Simulation summary

ZrTiS2Se2 (space group P3m1), -3% biaxial strain in the (0001) plane, other dimensions held / optB88-vdW / energy relative to the unstrained structure 17.87 meV atom⁻¹ / half-trace of the in-plane stress tensor (compression negative) -4.377 GPa